First-principles data

An N atom (in N2; bonded to N, and to 3 W of the surface; one of 2 alike) of reacted N2O (split into N2 (on W) and O (on W)) on bare W(110) (coverage 0.88 per nm²) was studied in PBEsol ΔSCF on r²SCAN+rVV10 geometries (remark: not checked against measurements; other products may be lower), where its N 1s binding energy shift relative to N bonded to N in gas-phase N2O, after adding the work function of the adsorbate-free surface equals -4.86 eV.